Calculations on a (110)-oriented N3 O2 Zr8 surface [C2/m, #12] (film thickness 16.5 Å) with HSE06 (remark: doubtful: it includes the strain energy of another functional's geometry) yield an E_surf of 1.9 J/m².
With r²SCAN, we obtain for the (11-20) surface of MgTiN2 [R-3m] (4.5 Å film) an E_surf of 3.1 J/m².
With PET-OMat-S (machine-learned potential), we obtain for the (100) surface of IrGe [Pnma] (8.3 Å film) an E_surf of 1.9 J/m².
With HSE06, we obtain for the (100) surface of BaMn2Ge2 [I4/mmm] (6.0 Å film) (remark: doubtful: it includes the strain energy of another functional's geometry) an E_surf of 1.2 J/m².
With HISS+SOC, we obtain for a (100)-oriented ordered InSe0.5S0.5 surface [Pmn21, #31] (film thickness 10.1 Å) (remark: doubtful: it includes the strain energy of another functional's geometry) an E_surf of 0.6 J/m².
With HSE06, we obtain for a (010)-oriented Al1 Au1 Ca1 Sr1 surface [Amm2, #38] (film thickness 6.5 Å) (remark: doubtful: it includes the strain energy of another functional's geometry) an E_surf of 0.7 J/m².
Calculations on the (110) surface of Ba2Ca3Ag2 [C2/m] (8.4 Å film) with PBEsol yield an E_surf of 0.5 J/m².
With WC, we obtain for the (001) surface of VMo4 [C2/m] (5.3 Å film) (remark: doubtful: it includes the strain energy of another functional's geometry) an E_surf of 3.4 J/m².
Calculations on the (100) surface of BaIr2In5 [Immm] (10.9 Å film) with r²SCAN yield an E_surf of 0.9 J/m².
With PET-MAD-S 1.6 (machine-learned potential), we obtain for a (11-20)-oriented Be1 S5 Zn4 surface [R3m, #160] (film thickness 5.6 Å) an E_surf of 0.6 J/m².
Calculations on the (010) surface of SrCuCo2F8 [Cmmm] (3.6 Å film) with r²SCAN yield an E_surf of 0.5 J/m².
Calculations on a (100)-oriented Cl5 Cs2 F1 Ir1 surface [I4mm, #107] (film thickness 14.2 Å) with SevenNet-0 (machine-learned potential) yield an E_surf of 0.1 J/m².
With r2SCAN+D3(BJ)-ATM, we obtain for a (001)-oriented Ba1 In6 Pt4 surface [I-42m, #121] (film thickness 10.0 Å) (remark: doubtful: it includes the strain energy of another functional's geometry) an E_surf of 1.2 J/m².
Calculations on a (110)-oriented C1 La5 S4 surface [I4/m, #87] (film thickness 6.4 Å) with optB88-vdW (remark: doubtful: it includes the strain energy of another functional's geometry) yield an E_surf of 1.0 J/m².
Calculations on the (11-20) surface of Ti2Mo3 [R-3m] (13.2 Å film) with HSE06 (remark: doubtful: it includes the strain energy of another functional's geometry) yield an E_surf of 2.6 J/m².
With HSE06, we obtain for the (110) surface of FeCo2Pt5Ni2 [P2/m] (9.2 Å film) (remark: doubtful: it includes the strain energy of another functional's geometry) an E_surf of 1.9 J/m².